Simulation summary

We ran r2SCAN+D3(BJ) on Mg₃Cd₂ZnO₆ (C2/m) (remark: doubtful: it includes the strain energy of another functional's geometry) and found that its energy relative to the composition-weighted average of Mg₅ZnO₆ and Cd₅ZnO₆ in their C2/m forms is 57.87 meV/atom.